| Formula | System | Functional | Remark | Result |
|---|---|---|---|---|
| Si(110):H (one H per top-layer Si) | reaction Si-H* + AlMe3 → Si-AlMe2* + CH4 (ligand exchange on a hydrogen-ended surface), 1.25 nm² surface cell | r2SCAN+rVV10 | - | ZPE contribution to E<sub>a</sub> (from the adsorbed state) -0.02 eV; ΔZPE (separated reactants → transition state) 0.04 eV; zero-point vibrational energy (ZPVE) correction to the adsorption energy prior to reaction 0.05 eV; zero-point contribution to the reaction energy, with reactants and products each at infinite separation 0.09 eV |
| α-quartz SiO2(10-10) with 7.6 vicinal silanols per nm² | etch step (*O)2SiF2 + HF(g) + H2O(g) → (*O)SiF3 + *OH + H2O(g) (HF breaking the Si-O back bond, with H2O as the proton's relay; once the site has reacted with 1 HF), 1.31 nm² cell | r2SCAN+rVV10 | - | zero-point vibrational energy (ZPVE) correction to the barrier height from the adsorbed state 0.03 eV; ΔZPE (separated reactants → TS) 0.20 eV; change in zero-point energy on co-adsorption of the two molecules before they react 0.17 eV; ZPE contribution to the overall reaction energy (reactants and products both separated) 0.10 eV |
| β-Si<sub>3</sub>N<sub>4</sub>(0001) slab with 6.0 NH<sub>2</sub> and 6.0 NH surface sites per nm² | reaction Al-N-H* + Si2Cl6 → Al-N-Si(SiCl3)Cl2* + HCl (next cycle's ligand exchange; following N-H* + AlMe3 → N-AlMe2* + CH4 and then N-AlMe2* + NH3 → N-AlMe(NH2)* + CH4 and then N-AlMe(NH2)* + NH3 → N-Al(NH2)2* + CH4; the grafted Al is bonded to one N and two NH2 of the surface; SiCl3 = trichlorosilyl), 1.50 nm² surface cell | r2SCAN+rVV10 | - | ZPE contribution to E<sub>a</sub> (from the adsorbed state) -0.04 eV; ΔZPE (separated reactants → transition state) 0.02 eV; zero-point vibrational energy (ZPVE) correction to the adsorption energy prior to reaction 0.06 eV; zero-point contribution to the reaction energy, with reactants and products each at infinite separation -0.12 eV |
| bare AlN(000-1)-2×2 surface with Al adatoms | reaction B(C2H5)3(g) → B(C2H5)2* + C2H5* (dissociative adsorption; B(C2H5)2 goes to the N rest atom and C2H5 to the Al adatom) at an adatom and the nearest rest atom (bare Al and bare N), surface cell area 1.00 nm² | r2SCAN+rVV10 | - | ZPE(TS) − ZPE(adsorbed state) -0.03 eV; ZPE(TS) − ZPE(separated reactants) -0.08 eV; ZPE contribution to the adsorption energy of the precursor state before reaction -0.06 eV; zero-point vibrational energy (ZPVE) correction to the reaction energy of the product relative to the separated reactants -0.04 eV |
| hydrogen-terminated germanium (111) with one Ge-H bond per top-layer atom | etch step (*Ge)3GeCl + Cl2(g) → (*Ge)2GeCl2 + *GeCl (Cl2 breaking the Ge-Ge back bond), 1.25 nm² supercell | r2SCAN+rVV10 | - | zero-point vibrational energy (ZPVE) correction to the barrier height from the adsorbed state -0.01 eV; ΔZPE (separated reactants → TS) 0.00 eV; zero-point contribution to the adsorption energy of the reactant 0.01 eV |
| GaN(0001), with three Cl for every four top Ga atoms | etch step *GaCl2 + *N + HF(g) + H2O(g) → *GaCl2-F + *N-H + H2O(g), where F is shared with Ga (HF splitting its H-F bond over GaCl2 and N, with H2O as the proton's relay), 1.05 nm² cell | r2SCAN+rVV10 | other bonds change too; the polar slab has an unscreened field; the saddle covers only a later part of the step | ΔE<sub>ZPE</sub> for the barrier measured from the adsorbed state -0.11 eV; ΔZPE of the transition state relative to the separated reactants 0.06 eV |
| adsorbate-free Co(0001) | reaction NMe2* → MeN=CH2* + H* (ligand's decomposition on a metal; following HNMe2 → NMe2* + H), surface cell area 0.84 nm² | r2SCAN+rVV10 | - | zero-point vibrational energy correction to the barrier height -0.15 eV; zero-point vibrational energy (ZPVE) correction to the reaction energy -0.13 eV |
| bare InP(110) | etch step *In + *PH2 + HBr(g) → *In-Br + PH3(g) (HBr turning PH2 into PH3; once the site has reacted with 2 HBr), 1.47 nm² cell | r2SCAN+rVV10 | the reference surface relaxed to a lower form | ΔE<sub>ZPE</sub> for the barrier measured from the adsorbed state -0.02 eV; ΔZPE of the transition state relative to the separated reactants 0.02 eV; zero-point energy contribution to the adsorption energy prior to reaction 0.04 eV; zero-point contribution to the reaction energy with reactants and products both at infinite separation 0.01 eV |
| bare TiN(100) | reaction H2O → OH* + H* (dissociative adsorption), 1.16 nm² cell | r2SCAN+rVV10 | its electronic state is in doubt | ZPE(TS) − ZPE(adsorbed state) -0.13 eV; ZPE(TS) − ZPE(separated reactants) -0.04 eV; ZPE contribution to the adsorption energy of the precursor state before reaction 0.09 eV; zero-point vibrational energy (ZPVE) correction to the reaction energy of the product relative to the separated reactants 0.04 eV |
| hydroxylated α-Al<sub>2</sub>O<sub>3</sub> (0001) with a bridging OH density of 15.3 nm⁻² | reaction O-H* + SiMe4 → O-SiMe3* + CH4 (first ligand exchange), 1.37 nm² surface cell | r2SCAN+rVV10 | - | ZPE contribution to E<sub>a</sub> (from the adsorbed state) -0.03 eV; ΔZPE (separated reactants → transition state) -0.03 eV; zero-point vibrational energy (ZPVE) correction to the adsorption energy prior to reaction 0.00 eV; zero-point contribution to the reaction energy, with reactants and products each at infinite separation -0.10 eV |
| bare anatase TiO2(101) | reaction Ti(OiPr)4 → Ti(OiPr)3* + OiPr* (dissociative adsorption), 1.16 nm² cell | r2SCAN+rVV10 | crowded by its periodic images; the saddle covers only a later part of the step | ZPE(TS) − ZPE(adsorbed state) -0.04 eV; ZPE(TS) − ZPE(separated reactants) -0.04 eV |
| adsorbate-free W(110) | reaction Ni(CO)4 → Ni(CO)3* + CO* (dissociative adsorption), surface cell area 1.13 nm² | r2SCAN+rVV10 | - | ZPE(TS) − ZPE(adsorbed state) -0.01 eV; ZPE(TS) − ZPE(separated reactants) -0.05 eV; ZPE contribution to the adsorption energy of the precursor state before reaction -0.04 eV; zero-point vibrational energy (ZPVE) correction to the reaction energy of the product relative to the separated reactants -0.06 eV |